Calculated properties

transition-state theory on ωB97M-V//r2SCAN+rVV10 gives HfI4 adsorbed on a full inhibitor layer of bis(dimethylamino)dimethylsilane (bound by SiMe2(NMe2)2 + H* → SiC4H12N* + C2H7N; 1.7 per nm²), less one molecule per cell, on non-crystalline HfO2 with 6.7 surface OH groups per square nanometer (1.19 nm² supercell, gas pressure 10 Pa) (remark: not checked against measurements; one patch of a glass that a learned potential made; with estimated vibrations) a log10 of the equilibrium fractional coverage by the intact molecule, ignoring reactions (250 °C) of -0.8.
transition-state theory on r2SCAN+rVV10 gives bis(ethylcyclopentadienyl)ruthenium adsorbed on a full inhibitor layer of 3-hexyne (bound by hexyne → C6H9* + ½ H2; 3.2 per nm²) on pristine Ru(0001) (1.57 nm² supercell, gas pressure 10 Pa) (remark: not checked against measurements; with estimated vibrations) a log10 of the equilibrium fractional coverage by the intact molecule, ignoring reactions (250 °C) of -7.8.
transition-state theory on r2SCAN+rVV10 gives tricarbonyl(cycloheptatriene)molybdenum adsorbed on non-crystalline Al2O3 with 7.2 surface OH groups per square nanometer (1.11 nm² supercell, gas pressure 10 Pa) (remark: not checked against measurements; one patch of a glass that a learned potential made; the slab has a lower form) a log10 of the equilibrium fractional coverage by the intact molecule, ignoring reactions (250 °C) of -4.6.
transition-state theory on optB88-vdW//r2SCAN+rVV10 gives hexafluoroacetylacetone (enol) adsorbed on methylated amorphous SiO2 with 2.8 × 10¹⁴ Si-CH3/cm² and 1.4 × 10¹⁴ OH/cm² (SiOCH model) (1.45 nm² supercell, gas pressure 10 Pa) (remark: not checked against measurements; one patch of a glass that a learned potential made; the slab may have a lower form) a log10 of the equilibrium fractional coverage by the intact molecule, ignoring reactions (250 °C) of -5.2.
transition-state theory on HSE06-D3(BJ)//r2SCAN+rVV10 predicts that methylsilane adsorbed on Si(100)-(2×1), with one H on each dimer atom (1.18 nm² cell, gas at 10 Pa) (remark: not checked against measurements) has a log10 of the equilibrium fractional coverage by the intact molecule, ignoring reactions (250 °C) of -8.1.
transition-state theory on r2SCAN+rVV10 predicts that tetrakis(dimethylamido)molybdenum adsorbed on a full inhibitor layer of acetylacetone (enol) (bound by Hacac → C5H7O2* + ½ H2; 2.7 per nm²), less one molecule per cell, on pristine W(110) (1.48 nm² supercell, gas pressure 10 Pa) (remark: not checked against measurements; it binds more strongly between the inhibitors; rates may be too high at low temperature; with estimated vibrations) has a log10 of the equilibrium fractional coverage by the intact molecule, ignoring reactions (250 °C) of -4.6.
transition-state theory on HSE06-D3(BJ)//r2SCAN+rVV10 predicts that trichloro(cyclopentadienyl)hafnium adsorbed on a-MoO3 with 4.1 OH/nm² (Mo native oxide model) (1.46 nm² supercell, gas pressure 10 Pa) (remark: not checked against measurements; one patch of a glass that a learned potential made) has a log10 of the equilibrium fractional coverage by the intact molecule, ignoring reactions (250 °C) of -6.7.
transition-state theory on optB88-vdW//r2SCAN+rVV10 gives RuO4 adsorbed on a full inhibitor layer of HCOOH (bound by HCOOH + NH2* → CHO2* + NH3; 4.3 per nm²) on amorphous Si3N4 with 4.3×10¹⁴ cm⁻² NH2 and 4.3×10¹⁴ cm⁻² NH (1.16 nm² supercell, gas pressure 10 Pa) (remark: not checked against measurements; one patch of a glass that a learned potential made; the slab has a lower form; with estimated vibrations) a log10 of the equilibrium fractional coverage by the intact molecule, ignoring reactions (250 °C) of -6.5.